According to PET-MAD-S 1.6 (machine-learned potential), MoB4 (Immm, #71) (under biaxial strain of +1% in the (001) plane) has a V/N of 8.5 Å3/atom. At the DFT-PBEsol level, Sr2BiTaO6 (R-3, #148) (under biaxial strain of +1% in the (0001) plane) shows a strain-induced change in total energy of 2.374 meV atom⁻¹ and a mean biaxial stress (tension positive) of 2.768 GPa. At the DFT-PBE level, FePtNi3 (I4mm, #107) (under biaxial strain of +2% in the (001) plane) shows a DOS within ~0.2 eV of E_F of 1.427 states/eV per atom, a spin polarisation near the Fermi level of -69.55 %, a maximum spin magnetic moment on a single atom of 2.787 Bohr magnetons, a strain-induced change in total energy of 6.486 meV atom⁻¹ and a mean biaxial stress (tension positive) of 3.848 GPa. According to GFN1-xTB (tight binding), rock-salt TiN (Fm-3m) (+2% biaxial strain in the (110) plane) (remark: without LO-TO splitting) has an ω_max(Γ) of 280 cm⁻¹. According to optB86b-vdW, Sb4S3Te3 (C2/m, #12) has a V/N of 29.1 Å3/atom. According to DFT-PBEsol, Ti5TaC6 (C2/m, #12) has a crystallographic density D_x of 6.734 g/cm^3, a nearest-neighbor distance averaged over all atoms of 2.151 Å, a lattice parameter a of 5.296 Å, a length of lattice vector b of 9.177 Å, a cell length c of 5.299 Å and a conventional unit-cell parameter β of 109.5 °. According to MACE-MPA-0 (machine-learned potential), InAl3O6 (C2/m, #12) has a bulk modulus B_0 of 144 GPa. At the DFT-r2SCAN level, In2GaAlSb4 (R3m, #160) (-1.5% [11-20] uniaxial strain) (remark: doubtful: so small a gap may close between the k-points) shows a calculated band gap of 0.02 eV. At the revPBE level, HfO2 (P4_2/nmc, #137) (remark: doubtful: it includes the strain energy of another functional's geometry) shows an energy relative to the P21/c phase of 61.21 meV atom⁻¹. At the PW91 level, SrPbTi2O6 (P4mm, #99) shows a m_h* (harmonic average over directions) of 1.520 m₀. According to DFT-r2SCAN, Nb2WMo (P2/m, #10) (under biaxial strain of -1.2% in the (100) plane) has a DOS within ~0.2 eV of E_F of 0.609 states/eV per atom, an average band velocity magnitude at E_F of 6.522 10⁵ m/s, a strain-induced change in total energy of 3.783 meV atom⁻¹ and a mean biaxial stress (tension positive) of -2.785 GPa. At the PET-OMat-S+D3(BJ) (machine-learned potential) level, Al3As2Sb (P3m1, #156) (under biaxial strain of -1.5% in the (11-20) plane) (remark: without LO-TO splitting) shows an ω_max(Γ) of 382 cm⁻¹. At the revPBE level, WMo6C7 (Cm, #8) (+2% equibiaxial strain in (100), other strain components zero) shows a calculated band gap of 0.00 eV. At the RPBE level, ZrMoN2 (P-6m2) (+1.5% shear strain between [1-100] and [11-20]) shows a DOS within ~0.2 eV of E_F of 0.527 states/eV per atom. According to DFT-PBEsol, orthorhombic CrVO4 (+2.4% equibiaxial strain in (010), other strain components zero) (remark: not the ground state) has a m_h* (harmonic average over directions) of 1.837 m₀, a maximum spin magnetic moment on a single atom of 2.697 Bohr magnetons, a strain-induced change in total energy of 10.52 meV atom⁻¹ and a mean biaxial stress (tension positive) of 6.387 GPa. When unstrained CrVO4 (Cmcm) is measured, the ordered moment is 2.1 μB (for Cr, 4.2 K). According to DFT-PBE, α-cristobalite SiO2 (P41212) (-1.5% uniaxial strain along [001]) has an ε_s of 4.0. Experimentally, unstrained SiO2 (cristobalite, P41212) has a static permittivity of 3.81 (ceramic, microwave frequency).